Computed values

With HSE06, we obtain for La2CoSn (space group R3m) (biaxially strained by +1.6% in the (11-20) plane) an average volume per atom of 27.6 Å^3/atom.
Calculations on LiAgIn2S4 (space group I-4) with PET-MAD-S 1.6 (machine-learned potential) yield an average volume per atom of 23.7 Å^3/atom.